| Crystal | Space group | Case | Method | Remark | γ_surf [J/m^2] |
|---|---|---|---|---|---|
| MnCoSn | Cmcm | (010) surface | DFT-r2SCAN | - | 1.22 |
| Sc₂AsTe | P6₃/mmc | (10-12) surface | r²SCAN+rVV10 | - | 1.18 |
| ErMn₄Fe₂Sn₆ | Cmm2 | (001) surface | DFT-r2SCAN | - | 0.89 |
| Rb3CuTiS4 | C2221 | (021) surface, another cut | DFT-r2SCAN | perhaps lowered by a distortion | 0.19 |
| K₂NaAgAl₄S₈ | P2₁/c | (101) surface | r²SCAN+rVV10 | - | 0.68 |
| BaSr3In6Ga2Ge15 | R3 | (01-12) surface | DFT-r2SCAN | may be polar | 0.71 |
| Ag₂Au₃ | P4/m | (100) surface | DFT-r2SCAN | - | 1.10 |
| Zn2Te7O16 | C2 | (010) surface | DFT-r2SCAN | - | 0.30 |